Task: estimate the r2SCAN result for BiAg₂Y₅ (114) (space group I4/mcm).
Answer: surface energy 1.04 J/m²

Q: What does r²SCAN with the coupling to phonons give for Er₃Pr₂Se₆ (space group C2/m)?
A: The Sommerfeld coefficient γ in r2SCAN is 14.11 mJ/(mol K²).

Q: What does perturbation theory (r²SCAN) give for Mg₃K₂SiP₄ (space group C222)?
A: The electronic permittivity, as AMSET was given it is 5.6.

Task: estimate the r²SCAN+rVV10 result for CaMgBi (space group P4/nmm).
Answer: volume 28.4 Å³ per atom